tetragonal Ta₄NiP (I422, No. 97) / DFT (r2SCAN) / DOS at E_F with SOC 0.52 per eV per atom / cohesion energy calculated with SO coupling 6.97 eV/atom
monoclinic SrCa₃Au (P2₁/m, No. 11) / DFT (r2SCAN) / DOS at E_F with SOC 0.78 per eV per atom
monoclinic CsRhPuS₃ (P2₁/m, No. 11) / r2SCAN+rVV10 / DOS at E_F with SOC 0.61 per eV per atom
Ca4Pu3RuN8 (R-3m) / DFT (r2SCAN) / DOS at E_F with SOC 0.12 per eV per atom